First-principles data

crystal	symmetry	method	remark	result
BeHgSi<sub>2</sub>P<sub>4</sub>	I-4	mBJ	-	hole effective mass m<sub>h</sub>* harmonically averaged over directions 0.351 m0
Sr3PbO4	Amm2	r2SCAN+rVV10	-	hole effective mass m<sub>h</sub>* harmonically averaged over directions 0.310 m0; highest Γ-point phonon frequency of the simulation cell 292.4 cm^-1
Mg<sub>4</sub>SnSe<sub>2</sub>Te<sub>3</sub>	R3m	r2SCAN meta-GGA	-	hole effective mass m<sub>h</sub>* harmonically averaged over directions 0.489 m0
FrAu<sub>2</sub>CuS<sub>2</sub>	C2/m	DFT (PBEsol)	-	hole effective mass m<sub>h</sub>* harmonically averaged over directions 0.468 m0; G<sub>H</sub> 6.94 GPa; E<sub>VRH</sub> 17.90 GPa; ν<sub>VRH</sub> 0.288; longitudinal sound velocity v<sub>l</sub> (polycrystalline) 1.809 km/s
MgGaAlSe<sub>3</sub>Te	P1	r2SCAN meta-GGA	doubtful	hole effective mass m<sub>h</sub>* harmonically averaged over directions 1.009 m0
LaLuS<sub>3</sub>	Cmcm	revTPSS	-	hole effective mass m<sub>h</sub>* harmonically averaged over directions 0.542 m0
Cu2SnO2	C2/c	r2SCAN meta-GGA	-	hole effective mass m<sub>h</sub>* harmonically averaged over directions 0.949 m0
HfSiC<sub>2</sub>	Pmc2<sub>1</sub>	r2SCAN meta-GGA	-	hole effective mass m<sub>h</sub>* harmonically averaged over directions 0.444 m0
BeCd<sub>4</sub>S<sub>5</sub>	I-4m2	DFT (PBEsol)	-	hole effective mass m<sub>h</sub>* harmonically averaged over directions 0.336 m0; G<sub>H</sub> 21.43 GPa; E<sub>VRH</sub> 58.05 GPa; C11 97.05 GPa; C12 38.58 GPa
Cs2SrRuO6	Fm-3m	WC	doubtful	hole effective mass m<sub>h</sub>* harmonically averaged over directions 3.566 m0
P2Se3	P-3m1	optB88-vdW	-	hole effective mass m<sub>h</sub>* harmonically averaged over directions 0.376 m0
Hf4PtS6Se4	P3m1	BEEF-vdW	-	hole effective mass m<sub>h</sub>* harmonically averaged over directions 0.333 m0
Rb<sub>2</sub>K<sub>2</sub>BeAsP	R3m	TM	-	hole effective mass m<sub>h</sub>* harmonically averaged over directions 1.807 m0; E<sub>mix</sub> (ref. Rb<sub>2</sub>K<sub>2</sub>BeAs<sub>2</sub> and Rb<sub>2</sub>K<sub>2</sub>BeP<sub>2</sub>, both R-3m) 0.411 meV atom⁻¹
LiTiRhPb	F-43m	r2SCAN meta-GGA	-	hole effective mass m<sub>h</sub>* harmonically averaged over directions 0.841 m0
Hf<sub>2</sub>PtNiGe<sub>2</sub>	P-4m2	r2SCAN meta-GGA	-	hole effective mass m<sub>h</sub>* harmonically averaged over directions 0.399 m0
LiCaSeCl	R3m	HSE06 hybrid DFT	doubtful	hole effective mass m<sub>h</sub>* harmonically averaged over directions 2.423 m0